Computed values

As2 Cu1 Ge1 (I-42d, tetragonal) was studied in PET-OMAD-S (machine-learned potential) (remark: without LO-TO splitting), where its maximum zone-center phonon frequency (no LO-TO splitting) equals 252 cm-1.

Bi1 Nb1 O4 (C2/c, monoclinic) (under biaxial strain of -1% in the (001) plane) was studied in DFT-PBEsol, where its softest optical mode frequency at q = 0 (negative if unstable) equals 80.81 cm-1.